crystal & space group & functional & band gap pressure coefficient [meV/GPa] & computed change in band gap per unit volumetric strain [eV] & computed slope of the minimum direct gap vs. ln(V/V$_{0}$) [eV] & log-log slope of magnetic moment versus volume & B [GPa] \\
\hline
tetragonal F$_{6}$Na$_{2}$Nb & P4$_{2}$/mnm, no. 136 & DFT (r2SCAN) & -3.9 & 0.16 & 0.16 & 0.03 & 40.7 \\